Computed values

compound & symmetry & case & functional & remark & acceptor ionization energy (0/−1) [eV] & charge-state transition level (0/−1) under the CBM [eV] \\
\hline
TeO3 & R-3c & Sb on Te's site & HSE06 & further charges may be stable & 0.83 & 2.10 \\